LDA run on ZrHfTiPdSi4 (space group Pm), 1 + 1 superlattice (remark: doubtful: it includes the strain energy of another functional's geometry) finished: enthalpy of formation = -0.69 eV atom⁻¹
vdW-DF2 run on InGaSSe, sheet, two layers, turned 180°, S over Se (remark: doubtful) finished: ionisation energy = 5.66 eV